{"formula": "NiAs-type RhBi", "case": "(21-31) face", "xc": "r2SCAN", "work function φ [eV]": 4.35}
{"formula": "Mg2TeSe", "sg": "Pna21", "xc": "HSE06", "formation energy from the elements [eV atom⁻¹]": -1.22}
{"formula": "Ni3CoO4", "sg": "R-3m", "xc": "HSE06", "calculated direct gap Eg^dir [eV]": 4.31, "D_calc [g cm⁻³]": 6.73, "E_hull (compound itself excluded from the hull) [meV per atom]": 10}
{"formula": "MgPtF5", "sg": "P1", "xc": "r2SCAN", "D_calc [g cm⁻³]": 4.90, "E_hull (compound itself excluded from the hull) [meV per atom]": 171, "E_coh [eV atom⁻¹]": 4.00}
{"formula": "rhombohedral Ag2 Bi1 I1 O6", "sg": "R-3", "xc": "AFQMC on cohesion (against r2SCAN+rVV10)", "cohesive energy correction ΔE_coh from AFQMC [eV atom⁻¹]": -0.18}
{"formula": "Bi2O3", "sg": "Cm", "xc": "r2SCAN", "net spin moment [μB/atom]": 0.00}
{"formula": "gamma-In2Se3", "xc": "HSE06+D3", "calculated electronic band gap [eV]": 1.97, "measured": "band gap 1.81 eV (γ)"}
{"formula": "rhombohedral intermetallic Sr9Ni2Pd19", "sg": "R-3m", "xc": "r2SCAN+DMFT at 600 K with a fixed double counting, paramagnetic", "paramagnetic DMFT band gap [eV]": 0.0, "largest single-axis instantaneous local moment from dynamical mean-field theory [μ_B]": 1.03, "largest persistent on-site moment along one axis in the paramagnetic DMFT solution [μ_B]": 0.82}
{"formula": "monoclinic Ga5C4 (gallium carbide)", "sg": "P21/c", "xc": "r2SCAN", "formation energy from the elements [eV atom⁻¹]": 0.05}
{"formula": "tetragonal BaCu3O4 (barium copper oxide)", "sg": "P4/mmm", "xc": "r2SCAN", "remark": "the magnetic order is undecided", "maximum local magnetic moment [μ_B]": 0.57, "μ0M [T]": 0.00, "energy of the lowest non-ferromagnetic order relative to the ferromagnetic state [meV per magnetic atom]": -32}
{"formula": "Li9Al13Cr6O30", "sg": "P2/m", "xc": "r2SCAN+U", "D_calc [g cm⁻³]": 3.84, "E_hull (compound itself excluded from the hull) [meV per atom]": 60}
{"formula": "Ba2Mn2O5", "sg": "C2", "xc": "r2SCAN", "formation energy from the elements [eV atom⁻¹]": -2.58}
{"formula": "cubic B1 Bi1", "sg": "Im-3", "xc": "r2SCAN+rVV10", "formation energy from the elements [eV atom⁻¹]": 0.30}
{"formula": "tetragonal Cr3O8 (chromium oxide)", "sg": "P42/mcm", "xc": "r2SCAN+U", "net spin moment [μB/atom]": 0.00}
{"formula": "cubic RuO3 (ruthenium oxide)", "sg": "Pm-3m", "xc": "r2SCAN", "D_calc [g cm⁻³]": 4.83, "E_coh [eV atom⁻¹]": 4.44, "D(EF) [per eV per atom]": 0.453}
{"formula": "tetragonal H5 Ir1 O4 Th3", "sg": "P4/mbm", "xc": "r2SCAN+rVV10", "calculated dE_g/d ln V [eV]": 1.05, "bandgap shift per unit pressure [meV per GPa]": -7.0, "calculated volume deformation potential of the minimum direct band gap [eV]": 0.77}
{"formula": "monoclinic Zr2Nb2C3 (zirconium niobium carbide)", "sg": "C2/m", "xc": "r2SCAN", "D_calc [g cm⁻³]": 6.95, "E_hull (compound itself excluded from the hull) [meV per atom]": -7, "E_coh [eV atom⁻¹]": 7.56, "D(EF) [per eV per atom]": 0.30}
{"formula": "cubic FeN2 (iron nitride)", "sg": "Pa-3", "xc": "r2SCAN", "maximum local magnetic moment [μ_B]": 1.87, "μ0M [T]": 0.87, "abs((N_↑ − N_↓)/(N_↑ + N_↓)) at EF [%]": 44, "energy of the lowest non-ferromagnetic order relative to the ferromagnetic state [meV per magnetic atom]": 7}
{"formula": "rhombohedral FeCrO3 (iron chromium oxide)", "sg": "R-3", "xc": "r2SCAN+U", "net spin moment [μB/atom]": 0.60}
{"formula": "monoclinic NiFe2Cl6 (nickel iron chloride)", "sg": "C2", "xc": "r2SCAN+U+rVV10", "formation energy from the elements [eV atom⁻¹]": -1.16}
{"formula": "Cr2Mn3H5", "sg": "P-3m1", "xc": "r2SCAN", "formation energy from the elements [eV atom⁻¹]": -0.01}
{"formula": "monoclinic Fe1 Ge1 O5 V1", "sg": "C2/c", "xc": "r2SCAN+U", "bulk elastic modulus [GPa]": 149}
{"formula": "Rh4(CO2)(CO3)4", "sg": "P4/nmm", "case": "no spin", "xc": "r2SCAN+rVV10", "V/N [Å3/atom]": 12.8}
{"formula": "Ag13Au3Te6S2", "sg": "R32", "case": "no spin", "xc": "r2SCAN+rVV10", "G-modulus [GPa]": 13.5, "E [GPa]": 37.6}